orthorhombic Al3NPAs in Imm2, (001) biaxial strain, ε = -2% by hybrid DFT (HSE06) -> calculated minimum direct band gap 0.901 eV
cubic CdS in F-43m, +4.5% shear, axes [110] and [001] by evGW@r2SCAN -> calculated minimum direct band gap 2.382 eV [experiment: unstrained CdS (cubic, F-43m): band gap 2.41 eV]